[DD-PBE0] O_i in amorphous InGaZnO₄, at a site where it rests at charge 0 as a peroxide ion, with O bonded to Ga at 1.99 Å, Zn at 2.06 Å, In at 2.30 Å, and O bonded to Zn at 1.99 Å, Zn at 2.20 Å (remark: a learned potential made the glass; not checked against measurements, and a related check on crystals missed; a single hole may be bound too weakly; one site in one model): effective correlation energy U = -0.67 eV